Calculated properties

According to optB86b-vdW, 2L WS₂ (R-type, AbA BcB → AbA CaC sliding) (under a vertical pressure of 2 GPa, sites lettered from the bottom, anions in capitals) (remark: not checked against measurements) has a peak interlayer shear stress of 828 MPa.
At the HSE06-D3(BJ) level, the band of the Si-O stretch of OH bonded to Hf and Si (one mode per cell) at the reacting site after the step O-H* + HfI4 → O-HfI3* + HI on low-cristobalite SiO₂(101) (single-silanol coverage: 4.9 nm⁻²) (1.6 nm² cell) (remark: not checked against measurements; the product may have lower forms; less sure, as it couples to atoms that were held) shows an infrared intensity (per cell, field normal to the surface) of 40 km/mol.
At the r2SCAN meta-GGA level, oxygen vacancy (V_O) close to the interface between amorphous La₂O₃ and amorphous SiO₂ (3.1 Å into the amorphous La2O3 from interface 1, at a site bonded to 4 La) (remark: one site in one model; the glass itself may hold the carrier; the same calculation in HSE06 missed its lab check) shows a transition level above valence band of amorphous La2O3 (+1/0) of 3.36 eV.
According to r2SCAN-D4/SMD//B3LYP-D4, Ge–Ge bond rupture on HF₂⁻ attack in aqueous medium (germanium represented by the cluster Ge(GeH₃)(OH)₂–GeH₃) (no further explicit waters, etchant at 1 mol/L, associative path) (remark: this method missed its lab check; with so few waters the barrier may be far off; ωB97M-V's barriers for Ge and SiGe are far above those from measured etch rates) has a Gibbs energy barrier at 25 °C (largest rise from the reactants or any minimum reached first) of 96.4 kJ/mol and a log10 of the Eyring rate per bond in s⁻¹ (25 °C, 1 mol/L of etchant) of -4.1.
According to GGA-PBEsol, S substituting for Si at the (211) twin boundary in C11b MoSi2 (one solute atom per 0.85 nm²) (remark: not checked against measurements) has a segregation energy from a substitutional site in bulk MoSi2 (negative if bound) (most stable site) of -0.98 eV.
At the rev-vdW-DF2 level, CH₂OH* on Ir(111) at an acac precoverage of 1.9 nm⁻² (1.61 nm² cell, acac: acetylacetonate) (remark: this method missed its lab check on clean surfaces; the clean surface's cell may differ in width) shows a change in adsorption energy from the clean surface (positive if weaker) of -0.03 eV.
At the RPBE-D3//r2SCAN+rVV10 level, MoCl₅ adsorbed on the clean m-HfO₂(001) surface (coverage 0.95 per nm², intact) (remark: not checked against measurements; the surface is metastable, as it has a lower form) shows an adsorption energy (negative if bound) of -2.62 eV.
According to harmonic transition-state theory on RPBE//rev-vdW-DF2, SiH₂Cl₂(ads) → SiHCl₂(ads) + H(ads) on Si-terminated PtSi(011), axes b < a < c, at an Pt precoverage of 17.7 nm⁻² (1.58 nm² cell) (remark: an adsorbed state may be short-lived; it may split as it lands; the reactant is unbound in this method, so this means little) has a log10 of the forward rate constant in s⁻¹ (200 °C) of 11.9, a log10 of the forward rate constant in s⁻¹ (300 °C) of 12.0 and a log10 of the forward rate constant in s⁻¹ (400 °C) of 12.0.
At the binary-encounter-Bethe (BEB) theory on G0W0 levels//ωB97X-D3(BJ) level, gaseous CoH(CO)4 (name: tetracarbonylhydridocobalt) (remark: not checked against measurements) shows a total electron-impact ionization cross section at 70 eV of 15.1 Å², a total electron-impact ionization cross section at 100 eV of 15.8 Å², a total electron-impact ionization cross section at 200 eV of 14.0 Å², a total electron-impact ionization cross section at 500 eV of 9.14 Å² and a total electron-impact ionization cross section at 1000 eV of 5.80 Å².
At the LAK on r2SCAN geometries level, 4H-SiC:Zn (P63mc, [Zn] = 1.3×10²¹ cm⁻³, 2.78% of C sites) (periodic array of neutral dopants, site beside 4 Si (hexagonal), at the undoped r2SCAN lattice, site symmetry 3m, no spin-orbit coupling) (remark: not checked against measurements; another form is close in energy, and other methods may prefer it) shows a computed mean energy of the second-lowest majority-spin impurity band in the gap (above the valence band edge) of 1.44 eV, a computed bottom of the second-lowest majority-spin impurity band in the gap (above the valence band edge) of 1.17 eV, a computed top of the second-lowest majority-spin impurity band in the gap (above the valence band edge) of 1.81 eV, a filling of the second-lowest majority-spin impurity band in the gap of 99 %, a share on Zn of the second-lowest majority-spin impurity band in the gap of 29 % and a share on Zn's neighbors of the second-lowest majority-spin impurity band in the gap of 28 %.
At the HSE06 hybrid DFT level, the Ca-Sc pair (Ca_Ga–Sc_Ga) in hexagonal gallium nitride (charge +1, spin 1, about Cs symmetry, nucleus: N with 3 Ga at 1.96 to 1.99 Å and 1 Ca at 2.25 Å, with the most spin, mean of 2 alike) shows an isotropic ¹⁴N hyperfine coupling a of 13.8 MHz, an axial ¹⁴N hyperfine coupling b (A∥ = a + 2b) of 17.7 MHz, a quadrupole coupling eQVzz/h of ¹⁴N of 3.96 MHz, a field-gradient asymmetry η of 0.02, a net spin on the atom (in its Voronoi cell) of 0.752 electrons and a net s spin on the atom (in its PAW sphere) of 0.019 electrons.
According to LAK with a full core hole on r2SCAN geometries, an O atom (neighbours Ga at 1.83 Å (which has 4 O), Zn at 1.95 Å (4 O), In at 2.08 Å (5 O)) in amorphous In-Ga-Zn-O (In:Ga:Zn = 3:1:1) (defect-free, quenched sample 8, 1 eV broadening, energy scale calibrated to ZnO's measured peak) (remark: such values missed their lab check; a learned potential made the glass) has an onset of the O K-edge absorption (where the cross-section reaches 0.25 Mb) of 532.03 eV, a centroid of the O K-edge absorption (over 528 to 548 eV) of 538.68 eV, a peak energy of the O K-edge absorption (1st of 4 peaks) of 533.8 eV, a peak energy of the O K-edge absorption (2nd of 4 peaks) of 535.5 eV, a peak energy of the O K-edge absorption (3rd of 4 peaks) of 540.8 eV and a peak energy of the O K-edge absorption (4th of 4 peaks) of 543.9 eV.
According to PBE0-D3(BJ)/SMD//B3LYP-D4, H₃PO₄(aq) cleavage of Si-O in Si(C₆H₅)(OH)₂-OSiH₃, a model cluster for a low-k film or a monolayer of silane (3 further explicit waters, etchant at 1 mol/L, associative path) (remark: this method missed its lab check) has a Gibbs energy of the reactant complex relative to the separated reactants (25 °C) of 9.3 kJ/mol, a Gibbs energy of the first intermediate relative to the separated reactants (adduct, 25 °C) of 50.9 kJ/mol, a Gibbs energy of the second transition state relative to the separated reactants (H transfer, 25 °C) of 62.2 kJ/mol, a Gibbs energy of the second intermediate relative to the separated reactants (adduct, 25 °C) of 59.6 kJ/mol, a Gibbs energy of the third transition state relative to the separated reactants (Si-O breaks, 25 °C) of 67.0 kJ/mol and a Gibbs energy of the product complex relative to the separated reactants (25 °C) of 13.4 kJ/mol.
At the B2GP-PLYP-D3(BJ)//ωB97X-D3(BJ) level, the gas-phase dissociative electron attachment e⁻ + VH(OEt)3 → V(OEt)3⁻ + H (remark: not checked against measurements) shows a thermochemical threshold energy at 0 K of 1.55 eV.
According to ωB97M-V/SMD//B3LYP-D4, the aqueous cleavage of the Si-Cl bond of Si(SiH3)3-Cl (a cluster model of silicon after a halogen's etch) by HF2⁻ (6 further explicit waters, etchant at 1 mol/L, associative path) (remark: this method missed its lab check; rough, as its top isn't a saddle) has a gas-phase electronic part of the Gibbs energy barrier at 25 °C of -39.6 kJ/mol, a continuum solvation part of the Gibbs energy barrier at 25 °C of 20.1 kJ/mol, a zero-point part of the Gibbs energy barrier at 25 °C of 9.6 kJ/mol, a thermal enthalpy part of the Gibbs energy barrier at 25 °C of -0.9 kJ/mol and an entropic (-TΔS) part of the Gibbs energy barrier at 25 °C of 55.7 kJ/mol.
At the optB88-vdW//rev-vdW-DF2 level, the reaction CH3OH* → CH3* + OH* on Ru(0001) precovered with 3.1 Me-amd per nm² (1.59 nm² cell, Me-amd: N,N'-dimethylacetamidinate) (remark: the same calculation in rev-vdW-DF2 missed its lab check on clean surfaces' barriers; the barrier may be too low, as DFT didn't follow the whole path) shows an activation barrier from the adsorbed reactant of 1.46 eV, a reverse activation barrier from the separately adsorbed products of 2.02 eV and an energy of the transition state relative to the gas-phase reactant of 1.08 eV.